Calculated properties

titanium niobium boride Ti2NbB4 (Immm), Va_B^{×} center (3-fold site), 35-atom supercell, referenced to the pure elements
functional: DFT-HSE06
remark: doubtful: it includes the strain energy of another functional's geometry
defect formation energy: 3.06 eV

tantalum niobium molybdenum phosphide Ta2Nb2MoP5 (P-6m2), Mo_i^{×} center, 30-atom supercell, referenced to the pure elements
functional: optB88-vdW
remark: doubtful: it includes the strain energy of another functional's geometry
defect formation energy: 6.58 eV

AlB4N5 (Imm2), Al_B^{×} center (site 2 of 2), 50-atom supercell, referenced to the pure elements
functional: DFT-r2SCAN
remark: doubtful: the cell isn't fully relaxed
defect formation energy: 1.03 eV

ruthenium palladium silicide RuPdSi4 (R-3m), Va_Ru^{×} center, 24-atom supercell, referenced to the pure elements
functional: OFR2
remark: doubtful: it includes the strain energy of another functional's geometry
defect formation energy: 1.74 eV

ordered In0.75Ga0.25N (R-3m), Ga_In^{×} center (site 2 of 2), 32-atom supercell, referenced to the pure elements
functional: DFT-HSE06
remark: doubtful: it includes the strain energy of another functional's geometry
defect formation energy: -0.23 eV

Ta-Pt-Ga compound TaPt6Ga (P4/mmm), Va_Pt^{×} center (next to 4 Ga and 8 Pt), 32-atom supercell, referenced to the pure elements
functional: r2SCAN+SOC
remark: doubtful: it includes the strain energy of another functional's geometry
defect formation energy: 1.18 eV

ordered Hf0.5Ti1.5C (P-3m1), Va_C^{×} center (next to 6 Ti), 36-atom supercell, referenced to the pure elements
functional: DFT-HSE06
remark: doubtful: it includes the strain energy of another functional's geometry
defect formation energy: 3.02 eV

barium ytterbium bismuth oxide Ba2YbBiO6 (R-3), H_i^{×} center, 30-atom supercell, referenced to the pure elements
functional: DFT-PBEsol
defect formation energy: -0.74 eV

ZrAg2RbCsTe4 (P2), Va_Ag^{×} center (site 2 of 2), 36-atom supercell, referenced to the pure elements
functional: DFT-HSE06
remark: doubtful: it includes the strain energy of another functional's geometry
defect formation energy: 1.78 eV

ordered In0.875Al0.125Sb (Amm2), Al_i^{×} center, 32-atom supercell, referenced to the pure elements
functional: mBEEF
remark: doubtful: it includes the strain energy of another functional's geometry
defect formation energy: 2.03 eV

Ta2Se9 (P-1), neutral Se vacancy (site 4 of 9), 44-atom cell, Ta-rich
functional: vdW-DF2
remark: doubtful: it includes the strain energy of another functional's geometry
defect formation energy: -0.27 eV

Co-Ag-Al compound CoAgAl2 (Fm-3m), Al_Ag^{×} center, 32-atom supercell, referenced to the pure elements
functional: DFT-r2SCAN
defect formation energy: -0.31 eV